[PBEsol+DMFT] Mn6Co5Ge (Cmmm), (010) surface, 6.0 Å film: largest long-lived d-shell local moment in the paramagnetic state = 3.605 μ_B, largest instantaneous d-shell moment m_inst = 3.744 μ_B
[DFT (LDA)] Ca2CoWO6 (Fm-3m): magnetic moment = 0.29 μB per atom
[DFT-PBEsol] Bi₃Sb₅O₁₄ (P1, no. 1) (remark: doubtful: the cell and its end members may not have kept one structure): energy of mixing ΔE_mix (reference states: Bi₄O₇ and Sb₄O₇, both in space group P1̄) = 25.04 meV per atom
[DFT (r2SCAN)] Sc₄Pd₂AgIn (C2/m, no. 12): theoretical VBM–CBM gap = 0.00 eV
[mBEEF] Y₃Pd (Pnma, no. 62), (100) surface, 7.0 Å film: WF = 3.02 eV
[DFT (r2SCAN)] eta-Mn3N2 (I4/mmm), (101) surface, 8.2 Å film (remark: not the ground state): WF = 4.08 eV
[DFT (r2SCAN)] AgInSe₂ (R3̄m, no. 166): length of lattice vector a = 3.965 Å, unit-cell edge length c = 19.89 Å, density ρ = 7.003 g cm⁻³, average distance from each atom to its closest neighbor = 2.806 Å, shortest nearest-neighbor distance = 2.786 Å [lab value: a = 3.947, c = 19.884 Å (α-NaFeO2 type, 300 K, metastable high-pressure phase at 1 bar); AgInSe2 (chalcopyrite, I-42d): density 5.81 g/cm³ (X-ray)]
[r2SCAN+rVV10] ordered Mg₀.₄Cd₀.₆S (R3m, no. 160), neutral S-site vacancy (V_S) (site 4 of 5), 30-atom cell, from the pure elements: energy of formation = 3.44 eV